| Formula | Symmetry | Theory | Remark | Formation energy [eV atom⁻¹] |
|---|---|---|---|---|
| MgNi2B2 | I4/mmm | DFT-HSE06 | doubtful: it includes the strain energy of another functional's geometry | -0.19 |
| SrPtCuZn | R3m | BLYP | - | -0.66 |
| NbVB₈ | C2/m | RPA@r2SCAN | - | -0.14 |
| LaZn₂AlGe | Imm2 | DFT-r2SCAN | - | -0.52 |
| Rb₂Cu₂OSe | Amm2 | r2SCAN+D3(BJ) | - | -0.84 |
| Ga3P2As | P63mc | vdW-DF2 | - | -0.36 |
| MgSc4Zr | P4/mmm | rMS-RPBEl | - | 0.01 |
| InGaAl₂As₂Sb₂ | P2 | DFT-PBEsol | - | -0.19 |
| Zr₃V₃SiAs₂ | P6̄2m | AM05 | doubtful: it includes the strain energy of another functional's geometry | -0.83 |
| Sn₂SSeTe₂ | R3m | DFT-HSE06 | doubtful: it includes the strain energy of another functional's geometry | 0.06 |
| Ba₂MgS₃ | P3̄m1 | PET-MAD-S 1.6 (machine-learned potential) | - | -2.10 |
| La3GdY4Bi4 | C2/m | DFT-PBEsol | - | -0.73 |